Simulation summary

We ran MS-PBEl on LaRhPdSbAs [P4/nmm] and found that its density of states within about 0.4 eV of the Fermi energy is 0.417 states/eV per atom.

When an intermetallic ScAu3(100) slab [Pmmn] (9.6 Å thick layer) is calculated with TASK, the density of states within about 0.2 eV of the Fermi energy is 0.323 states/eV per atom.

We ran r2SCAN on C substituting for O (C_O) (site 1 of 2) in trirutile ZnTa2O6 (1 out of 24) and found that its net spin magnetisation per cell is 2 μB.

We ran PBEsol on an intermetallic Sr5AgZn4(101) slab [P4/mmm] (3.7 Å thick layer) and found that its mean nearest-neighbour (NN) spacing is 3.011 angstrom, its film thickness (nucleus to nucleus) is 3.885 angstrom and its smallest interatomic separation is 2.567 angstrom.

When intermetallic CaMgZn2Al [I-4m2] is calculated with PBEsol, the density of states within about 0.2 eV of the Fermi energy is 0.513 states/eV per atom.

When the (100) surface of SrCuGaSi2 [I-4m2] (6.4 Å film) is calculated with r²SCAN+SOC, the work function φ is 3.88 eV.

We ran r2SCAN on a CeCuOS(100) slab [P4/nmm] (5.8 Å thick layer) and found that its density of states within about 0.2 eV of the Fermi energy is 0.678 states/eV per atom, its spin polarization near EF is 99.76 % and its highest spin magnetic moment among all atomic sites is 0.948 μB.

We ran AM05 on Ag5Cu2 [R-3m] and found that its density of states within about 0.2 eV of the Fermi energy is 0.272 states/eV per atom.

We ran PBEsol on an InGaSSe(100) slab [Pmn21] (5.8 Å thick layer) and found that its ionisation energy is 5.51 eV.

We ran r²SCAN+SOC on an intermetallic Nb6WRh(100) slab [I4/mmm] (6.8 Å thick layer) and found that its work function φ is 4.42 eV.

We ran B3PW91 on Cu2AlInS4 [C2] and found that its computed band-gap energy is 2.44 eV.

We ran BEEF-vdW on a sheet of Pd5SnSe2 and found that its work function φ is 5.07 eV.

When Mn substituting for Zn (Mn_Zn) (site 3 of 4) in Cd3Zn4O7 (cadmium zinc oxide) [Cm] (1 out of 12) is calculated with BEEF-vdW, the net spin magnetisation per cell is 4.92 μB and the highest spin magnetic moment among all atomic sites is 4.282 μB.

When the (11-20) surface of Na2SrO2 [P-3m1] (11.2 Å film) is calculated with HSE06, the specific surface energy is 0.88 J/m^2.

When Ba4PBr5 [Immm] is calculated with MACE-MPA-0+D3(BJ) (machine-learned potential), the cell volume per atom is 38.6 Å³/atom.

When an intermetallic AgIn(100) slab [P21/m] (9.7 Å thick layer) is calculated with r2SCAN, the computed band-gap energy is 0.00 eV.